Calculated properties

GGA-PBEsol predicts that the Al vacancy on Al-terminated D019 Al3Y(10-11) (ideal cut, lowest-energy termination) (remark: not checked against measurements; this ideal face wouldn't be stable in equilibrium) has an effective formation energy at 300 °C relative to the stoichiometric bulk crystal of 0.23 eV. r²SCAN gives an adsorbed Sc atom on Al-terminated ScAl(100) (CsCl type) (ideal cut, lowest-energy termination) (remark: not checked against measurements; its lowest form is Sc on Al's site plus Al adatom; uses lower magnetic states in which it wasn't relaxed) an effective formation energy at 300 °C relative to the stoichiometric bulk crystal of 0.71 eV. GGA-PBEsol predicts that the Nb atom adsorbed on Si-terminated C40-NbSi2(10-11) (top atoms shifted to the lowest form found in the cut's own cell) (remark: not checked against measurements; its lowest form is Nb on Si's site plus Si adatom; this form of the face wouldn't be stable in equilibrium) has an effective formation energy at 300 °C relative to the stoichiometric bulk crystal of 1.05 eV. GGA-PBEsol gives Co vacancy in CoSi2 (Fm-3m) (remark: the same calculation in r2SCAN missed its lab check on diffusion in compounds) a defect formation energy (effective), E_f^eff, for the on-stoichiometry crystal at 300 °C of 0.72 eV.